Calculated properties

## hydroxylated monoclinic ZrO2(001) surface with a bridging OH density of 7.5 nm⁻², reaction O-H* + AlMe2(OiPr) → O-AlMe(OiPr)* + CH4 (first ligand exchange), 1.07 nm² cell
r2SCAN+rVV10 results
TS distance between the H and C atoms that become bonded: 1.28 angstrom
TS distance between the Al and O atoms that become bonded: 1.76 angstrom
TS bond length of the O–H bond that is cleaved: 1.37 angstrom
TS bond length of the Al–C bond that is cleaved: 2.16 angstrom
lower limit of the transition-state imaginary frequency: 765 cm-1

## *IrF6 + *Zn → *IrF5 + *ZnF on Ir(111)
optB88-vdW//rev-vdW-DF2 results
remark: this method puts whole depositions too far uphill
reaction energy at infinite separation of the adsorbed species: -1.41 eV

## polar orthorhombic (Pca21) ZrO2 with Y on 12.5% of the cation sites, Ti on 6.25% of the cation sites and compensating vacancies on 3.12% of the O sites, stress-free, one quasi-random Zr26Y4Ti2O62 cell, single domain, axis 1 the long one and 3 along the polarization as counted from fluorite
r2SCAN+rVV10 results
remark: not checked against measurements; the polar phase is strongly distorted
elastic tensor component C44: 70 GPa
elastic tensor component C55: 63 GPa
elastic tensor component C66: 81 GPa

## amorphous InGaZnO4 of low density (5.53 g/cm³), O atom (bonded to 1 In, 1 Ga and 2 Zn at 1.87 to 2.30 Å), defect-free, quenched sample 4
r2SCAN with semicore states results
remark: such values missed their lab check; a learned potential made the glass
¹⁷O NMR quadrupolar coupling parameter C_Q: -1.92 MHz

## GaAs, Mo substitutional on Ga, charge +1, 2 unpaired electrons, no free-carrier scattering, 1e20 defects/cm³
r2SCAN + T-matrix and Boltzmann transport results
remark: this method missed its lab check on dopants that give free carriers; the defect's scattering is probably a little low; leaves out scattering by the defect's spin or reorientation
average phonon-defect relaxation rate 1/τ at 0.5 THz, force-constant change only: 0.018 ns⁻¹
average phonon-defect relaxation rate 1/τ at 1 THz, force-constant change only: 0.35 ns⁻¹
average phonon-defect relaxation rate 1/τ at 1.5 THz, force-constant change only: 2.6 ns⁻¹
average phonon-defect relaxation rate 1/τ at 2 THz, force-constant change only: 14 ns⁻¹
average phonon-defect relaxation rate 1/τ at 3 THz, force-constant change only: 25 ns⁻¹
average phonon-defect relaxation rate 1/τ at 4 THz, force-constant change only: 4.0 ns⁻¹

## Ru(0001) surface with a 1/4 ML p(2×2) oxygen adlayer in hcp hollow sites, surface Ru atom (bonded to O and 9 Ru, and to 2 Si of the adsorbate; 1.2 Å below the adsorbate-free surface's top heavy atom) beside reacted Si2H6 (split into 2 × SiH2 (on O and Ru) and 2 × H (on Ru)), coverage 0.99 per nm²
r2SCAN on r2SCAN+rVV10 geometries results
remark: other products may be lower
initial-state Bader charge of Ru (no core hole): 0.10 e
final-state partial charge on Ru from Bader analysis, including the charge of the core hole: -0.20 e

## gaseous GeMe3(O2CH)⁺, doublet, cation of: (formato)trimethylgermane
ωB97X-D3(BJ) results
vibrational zero-point energy: 3.615 eV

## Te-alloyed polar Pca2₁ Hf0.5Zr0.5O2 with Te on 3.12% of cation sites, stress-free, one quasi-random Zr16Hf15TeO64 cell, single domain, axis 1 the long one and 3 along the polarization as counted from fluorite
LDA results
remark: not checked against measurements
piezoelectric charge constant d33: -2.6 pm/V
piezoelectric charge constant d31: -1.4 pm/V
piezoelectric charge constant d32: -2.2 pm/V
piezoelectric charge constant d15: -2.1 pm/V
piezoelectric charge constant d24: 7.7 pm/V
d33,f (clamped film, along c): -3.86 pm/V

## gaseous IrCp(CO)(NMe3), name: carbonyl(cyclopentadienyl)(trimethylamine)iridium
binary-encounter-Bethe (BEB) theory on Hartree-Fock orbitals with an ωB97M-V threshold results
remark: not checked against measurements; Hartree-Fock's electronic state may differ from DFT's
total ionization cross section at an incident electron energy of 8 eV: 0.683 Å²
total ionization cross section at an incident electron energy of 10 eV: 1.67 Å²
total ionization cross section at an incident electron energy of 12 eV: 3.27 Å²
total ionization cross section at an incident electron energy of 15 eV: 5.79 Å²
total ionization cross section at an incident electron energy of 20 eV: 11.6 Å²
total ionization cross section at an incident electron energy of 30 eV: 20.9 Å²

## reactant-complex minimum on the gas-phase potential energy surface for Hf(CH3CH2NCH3)4 + SiH3OH → Hf(CH3CH2NCH3)3(OSiH3) + CH3CH2NHCH3, singlet; second reactant: a molecular model of a lone silanol, in its smallest model; surface modeled: silica
ωB97M-V//ωB97X-D3(BJ) results
remark: not checked against measurements
enthalpy minus the summed enthalpies of the isolated reactants, all at 298 K: -66.2 kJ mol⁻¹

## β-Si3N4(10-10) with 4.5 NH2 and 4.5 NH per nm², etch step (*N)3Si(OH) + H2O(g) → (*N)2Si(OH)2 + *NH (H2O breaking the Si-N back bond), 1.32 nm² cell
HSE06-D3(BJ)//r2SCAN+rVV10 with a ωB97M-V cluster correction results
remark: not checked against measurements
ΔE_ads prior to reaction (< 0 when bound): -0.60 eV

## substitutional Re on the W site in amorphous WN, mean over sites
RPBE on r2SCAN geometries results
remark: not checked against measurements; a learned potential made the glass
substitution energy with bulk Re and bulk W as reference states: 0.79 eV

## intact O2 molecule in the interstitial space of amorphous In–Ga–Zn oxide (In/Ga/Zn = 10/1/1), at a site beside a void where it rests at charge 0 as a triplet O2 molecule, with O bonded to Zn at 2.49 Å, and O bonded to no metal, Fermi level at the conduction band minimum, against O2 gas
HISS results
remark: a learned potential made the glass; not checked against measurements, and a related check on crystals missed; without dispersion; one site in one model
E_f (q = 0): 0.97 eV

## bare, unpassivated NiSi(010) (space group No. 62, Pnma setting, b shortest), C atom (bonded to 3 H and Si) of intact adsorbed SiMeCl3, coverage 0.89 per nm²
PBEsol ΔSCF on r2SCAN+rVV10 geometries results
remark: not checked against measurements; the thin slab distorts; the surface is metastable, as it has a lower form; at best metastable, as a reacted form is lower
core-level C 1s binding-energy shift (relative to C bonded to 3 H and Si in gaseous SiMeCl3, after adding the adsorbate-free surface's work function): -1.79 eV

## zinc-blende Si0.5Ge0.5 (F-43m, No. 216), Si monovacancy, an ordered alloy, charge -2, spin 1, about C3v symmetry, nucleus: Ge with 3 Si at 2.41 to 2.44 Å, with the most spin, mean of 3 alike
HSE06 results
remark: the ground state is unsure
net spin within the atom's Voronoi cell: 0.302 electrons
atomic s spin population ρs (PAW sphere): 0.061 electrons
p contribution to the site's PAW-sphere spin magnetisation: 0.124 electrons
atomic d spin population ρd (PAW sphere): 0.001 electrons

## YRh3 (P6_3/mmc, No. 194), r2SCAN structure
LAK + Boltzmann transport with a constant mean free path results
remark: not checked against measurements
transverse ordinary magnetoresistance Δρ/ρ0 (three-axis mean, B × mean free path = 100 T·nm): 3.7 %
transverse ordinary magnetoresistance Δρ/ρ0 (three-axis mean, B × mean free path = 1000 T·nm): 66 %
longitudinal orbital magnetoresistance Δρ/ρ at Bℓ = 100 T nm, averaged over three axes: 1.4 %
longitudinal orbital magnetoresistance Δρ/ρ at Bℓ = 1000 T nm, averaged over three axes: 16 %

## 1T'-TaTe2 (C2/m), r2SCAN structure, axes b < c < a
LAK results
remark: without dispersion, so weakly bound layers or chains may lie too far apart
resistivity-mean free path product ρλ in the constant-λ approximation (from the orientationally averaged conductivity): 38.8 ×10⁻¹⁶ Ω m²

## the aqueous cleavage of the Si-N bond of Si(OH)3-NH2 (a cluster model of silicon nitride) by H2SO4, 3 further explicit waters, etchant at 1 mol/L, its parts already together, associative path
r2SCAN-D4/SMD//B3LYP-D4 results
remark: this method missed its lab check; in ωB97M-V/SMD it lies below a neighboring minimum, so is no barrier from that side
relative Gibbs energy of TS1 (Si-O bond forming and H transfer, 25 °C, separated reactants taken as zero): -23.4 kJ mol⁻¹

## W5Si3 (I4/mcm, No. 140), Si monovacancy, the 8h Si site
RPBE + defect scattering theory results
remark: not checked against measurements; spin-orbit coupling would change it
average residual resistivity per at.% over crystal directions, dilute limit: 25.3 μΩ cm per at.%

## As DB with one Al, one Ga and one In back bond near the Al2O3/As-terminated In0.5Ga0.5As(001) interface, 1.0 Å into the In0.5Ga0.5As from interface 2, the lower As-terminated (001) face of In0.5Ga0.5As against Al2O3, total charge 0, reaction: As-H + HF → As-F + H2
r2SCAN results
remark: one path at one site in one model; an end point may not be fully relaxed; more than one step, with one saddle converged; the path dips below its start; only H's modes are counted, with one too many at the saddle; not checked against measurements
zero-point energy correction to the forward activation energy, with hydrogen: -0.055 eV
zero-point correction to the forward migration or reaction barrier for ²H: -0.039 eV
ZPE(transition state) − ZPE(final state) for hydrogen: -0.007 eV
zero-point correction to the reverse barrier with deuterium: -0.005 eV
zero-point energy contribution to ΔE of reaction, with hydrogen: -0.048 eV
zero-point energy contribution to ΔE of reaction, with deuterium: -0.034 eV

## AlN (wurtzite), B content 16.7% and Y content 16.7% of cation sites, stress-free, one quasi-random Al32B8Y8N48 cell
r2SCAN+rVV10 results
remark: not checked against measurements
a-axis lattice parameter: 3.218 angstrom
c-axis length: 4.868 angstrom

## unsupported 5-cation-layer Hf0.5Zr0.5O2 (111) slab cleaved from the monoclinic P21/c phase, Hf and Zr in alternate planes, in-plane lattice relaxed, with areas as cut, bare
r2SCAN+rVV10 results
remark: not checked against measurements
avg. cation Bader charge, cation layer no. 1 from surface, avg. of both faces: 2.62 e
avg. cation Bader charge, cation layer no. 2 from surface, avg. of both faces: 2.66 e
avg. cation Bader charge, cation layer no. 3 from surface, avg. of both faces: 2.66 e

## Re at the [1-10] Σ19 (116) symmetric tilt grain boundary in bcc Mo, one solute atom per 0.61 nm²
RPBE results
remark: only its sign in r2SCAN was checked against measurements
effect of solute on work of separation, per solute atom, Rice-Wang (positive = cohesion-enhancing, negative = embrittling), without solute rearrangement to other surface sites: 0.59 eV

## HfF4(100) with one added HfF4 unit, reaction Hf* + 4 F* + TMEDA(g) → HfF4(TMEDA)(g) (TMEDA = tetramethylethylenediamine) at the added Hf atom (originally bonded to 6 F), 1.52 nm² cell
RPBE//r2SCAN+rVV10 results
remark: not checked against measurements
energy change of the overall reaction per etched atom: -1.11 eV